Computed values

According to Boltzmann equation in PET-MAD, on a structure that the potential relaxed and DFT didn't, AcBO3 (P21/m) (temperature: 300) has an off-diagonal fraction κOD/κL at 300 K (phonon Boltzmann transport, MLFF) of 9 %, a relative weight of the four-phonon channel in the scattering of phonons that carry heat, from MLIP-based Boltzmann transport at 300 K of 9 % and a mean free path above which phonons carry half of the heat at 300 K (Boltzmann transport, machine-learned potential) of 15.6 nm.
According to r²SCAN, orthorhombic Ac₂ZnO₄ (Cmce) has a calculated energy gap of 1.6 eV.
At the PBE with independent particles and PBE's gap, where absorption reaches 1 per μm level, tetragonal KAg₂NbS₄ (I4̄2m) (gap: own, wavelength: 589, thickness: 500) shows a photon energy at α = 1 × 10⁴ cm⁻¹ of 0.94 eV.
According to GGA-PBEsol, hexagonal PtTl (P6₃/mmc) has an electrical resistivity of a square nanowire 8 nm wide at 300 K of 20.4 uOhm cm.
At the r2SCAN+rVV10 level, hexagonal HfTaB₄ (P6/mmm) shows a mass density of 11.83 g/cm^3, a ΔE vs. competing phases of 17 meV per atom, an E_coh per atom of 7.61 eV per atom and a density of states at the Fermi energy of 0.20 per eV per atom.
At the r2SCAN+rVV10 level, rhombohedral NbHSe₂ (R3m) shows an average electron effective mass of 0.66 m_0.
At the r²SCAN level, orthorhombic ScAlB₄ (Pbam) shows a mass density of 3.42 g/cm^3, a ΔE vs. competing phases of 0 meV per atom, an E_coh per atom of 5.93 eV per atom and a density of states at the Fermi energy of 0.16 per eV per atom.
According to r2SCAN+rVV10, Sr3CaBr8 (Pm-3m) has a net magnetization of 0.0 μ_B/atom.